Simulation summary

COOH adsorbed on Al/Sc-terminated Al3Sc(111) by optB88-vdW//rev-vdW-DF2 (remark: the same calculation in rev-vdW-DF2 missed its lab check) → reaction energy to form it from the gases H2O, CH4 and H2 1.05 eV
interstitial Cl in amorphous In-Ga oxide (In:Ga = 1:1), at a site where it rests at charge -1 as a chloride ion, with Cl bonded to In at 2.47 Å, In at 2.80 Å, Fermi level at the conduction band minimum, against ½Cl2 by r²SCAN (remark: a learned potential made the glass; not checked against measurements; one site in one model; includes a lasting rearrangement of the glass) → ΔEf (charge -1) -0.31 eV
CHC adsorbed on Ir(211) by rev-vdW-DF2 (remark: this method missed its lab check) → formation energy referenced to gas-phase CH4 and H2 1.49 eV
F on O's site in amorphous In-Ga-Zn oxide (In:Ga:Zn = 3:1:2), at an O site originally bonded to In at 2.09 Å, In at 2.10 Å, In at 2.15 Å, Fermi level at the conduction band minimum, against ½F2 and ½O2 by DD-PBE0 (remark: a learned potential made the glass; not checked against measurements; one site in one model; includes a lasting rearrangement of the glass) → ΔEf (charge -1) -0.02 eV
interstitial O in a non-crystalline In-Ga-Zn mixed oxide (In:Ga:Zn = 1:1:4 by moles of metal), at a site where it rests at charge 0 as a peroxide ion, with O bonded to Zn at 1.94 Å, Zn at 1.94 Å, In at 2.54 Å, and O bonded to In at 2.12 Å, Zn at 2.21 Å, Fermi level at the conduction band minimum, against ½O2 by HISS (remark: a learned potential made the glass; not checked against measurements, and a related check on crystals missed; one site in one model) → ΔEf (charge 0) 0.84 eV, ΔEf (charge -2) -1.92 eV
adsorbed CH3NCH on Si-terminated Mo3Si(110) by RPBE//rev-vdW-DF2 (remark: the same calculation in rev-vdW-DF2 missed its lab check) → reaction energy to form it from the gases CH4, NH3 and H2 3.03 eV
CH3CH2CH2 on tetragonal WSi2(112) with Si termination by r²SCAN+rVV10//rev-vdW-DF2 (remark: the same calculation in rev-vdW-DF2 missed its lab check) → formation energy referenced to gas-phase CH4 and H2 0.82 eV
atomic O adsorbed on Si-terminated tetragonal MoSi2(112) precovered with 12.1 O per nm², 1.24 nm² cell by rev-vdW-DF2 (remark: this method missed its lab check on clean surfaces; the surface itself rearranges; the layer rearranges into a higher form than its reference, and a lower one may exist; the layer has a lower arrangement that the search missed; may include a further rebuilding of the surface) → formation energy referenced to gas-phase H2O and H2 -0.67 eV, change in E_ads with respect to the pristine surface (positive = less strongly bound) 0.22 eV